## In$_2$Au$_5$Ag (I4/mmm, No. 139)
r²SCAN+SOC results
DOS within ~0.2 eV of E$_F$: 0.289 states/eV per atom

## Cd$_3$MgS$_4$ (P-4m2, No. 115)
DFT (PBEsol) results
remark: doubtful: two programs disagree under PBEsol
phonon thermal conductivity along the c-axis at room temperature: 6.990 W/m·K

## RuZr$_2$Ti (I4/mmm, No. 139)
r²SCAN+SOC results
formation energy: -0.33 eV per atom

## Ga$_2$AuAg$_3$La$_2$Mg$_2$ (C2, No. 5)
BLYP results
remark: doubtful: it includes the strain energy of another functional's geometry
formation energy: -0.42 eV per atom

## Sn$_2$HfSe$_6$ (R-3, No. 148), +2.4% uniaxial strain parallel to [11-20]
r²SCAN+D3(BJ) results
average volume per atom: 26.6 Å3/atom

## CaBaF$_4$ (Cmcm, No. 63)
MS-B86bl results
remark: doubtful: it includes the strain energy of another functional's geometry
formation energy: -3.69 eV per atom

## SnLa$_3$O (Pm-3m, No. 221), (001) in-plane biaxial strain of -0.8%
DFT (r2SCAN) results
mass per unit volume: 7.140 g/cm³
average nearest-neighbor distance ⟨d$_{NN}$⟩: 2.725 Å
shortest La nearest-neighbour distance: 2.510 Å
maximum first-shell bond length around lanthanum: 2.544 Å
strain perpendicular to the (001) plane: 0.548 %

## Al$_2$In$_2$N$_3$As (P-4m2, No. 115)
mTASK results
DOS within ~0.2 eV of E$_F$: 0.225 states/eV per atom